DFT results

* AlAuAgAsS4 (P1): LDA (remark: doubtful: it includes the strain energy of another functional's geometry) formation energy referenced to the P1 phases of Ag2AlAsS4 and Au2AlAsS4 -11.63 meV/atom